MoTeO6 (R-3, #148), gap: HSE06, wavelength: 589, thickness: 500 by an independent-particle absorption spectrum (r2SCAN+U, shifted to HSE06's gap) → calculated height of the onset of absorption above the band gap 0.51 eV, refractive index at 589 nm 2.61, birefringence at 589 nm 0.054